Simulation summary

With GW (G0W0 from PBE), we obtain for ordered Sn<sub>0.5</sub>Ge<sub>0.5</sub>O<sub>2</sub> [Pmn2<sub>1</sub>] (+1.5% uniaxial strain along [100]) a computed band gap of 1.90 eV.